Calculated properties

| formula | symmetry | functional | volume [Å³/atom] |
|---|---|---|---|
| GaCo10B3 | Fm-3m, cubic | r2SCAN | 9.9 |
| La2Ba2Se5 | Pnma, orthorhombic | r2SCAN | 34.3 |